Computed values

Within r2SCAN, PdBe2 [Fddd] is found to have a ρ(300 K) for 8 nm × 8 nm wire (r2SCAN, SOC-corrected where applicable) of 18.1 μΩ cm, a Drude relaxation time at 300 K (r2SCAN, with any spin-orbit correction) of 13.8 fs, a phonon-limited resistivity at 77 K from the Ziman formula (r2SCAN, including any spin-orbit correction) of 1.14 μΩ cm, an unscreened free-carrier plasma energy (r2SCAN meta-GGA, any SOC correction included) of 5.67 eV, a temperature coefficient of the phonon-limited resistivity at 300 K (r2SCAN, with any spin-orbit correction) of 0.433 % per K and a r2SCAN electrical resistivity anisotropy ratio (max/min, including any SOC correction) of 2.21.
The (081) facet of Li6Sr5 [Cmmm] was studied in PBEsol, where its E_vac − EF equals 2.76 eV.
Within HSE06, RaCa2Y6O12 [P-6] is found to have a calculated band-gap energy of 4.67 eV.
Within r2SCAN, KPd6Se2 [P4/mmm] is found to have an electrical resistivity due to phonon scattering at 300 K in the direction of highest conductivity, calculated with r²SCAN of 69.23 μΩ cm.
In the lab, As2Se3 (phase not stated) shows a smallest direct gap of 2.2 eV (single crystal, optical absorption and photoconduction). arsenic(III) selenide (As2Se3) [R-3m] was studied in HSE06, where its calculated direct gap Eg^dir equals 0.86 eV.
The (10-10) surface of BaPd3Sn2 [P6mm] was studied in r2SCAN (remark: perhaps lowered by a distortion), where its surface formation energy equals 0.86 J m⁻².
Mg4Ni [I4/m] (compare: mixture) was studied in RPBE against the same mixture relaxed again, where its ΔE_RPBE vs. competing-phase mixture equals 26 meV per atom.
Sc5Zr5Ga6 [Amm2] was studied in r2SCAN, where its mean imaginary relative permittivity ε″ due to interband transitions in the 800–2500 nm range equals 32.8, its mean absorption cross section per unit volume of a small sphere in water at wavelengths from 700 to 1350 nm equals 4.4 μm² per μm³ and its mean absorption cross section per unit volume of a small sphere in water at wavelengths from 400 to 700 nm equals 18.6 μm² per μm³.
Within r²SCAN, with independent particles, Li3Mg4Zn2 [P-3m1] is found to have a 365 nm k value of the film of 3.47 and an index of refraction of the film at 365 nm of 0.84.
Within r²SCAN+rVV10, Y4SbTe3 [Pm-3m] is found to have a modulus of rigidity (G) of 33 GPa and a Young's modulus of elasticity of 86 GPa.
Cs2Hf3Se6 [C2/m] was studied in r²SCAN+rVV10, where its magnetization M equals 0.00 Bohr magnetons per atom.
Ca2NiRhSn2 [Pmc21] was studied in r2SCAN, where its modulus of rigidity (G) equals 25 GPa and its Young's modulus of elasticity equals 66 GPa.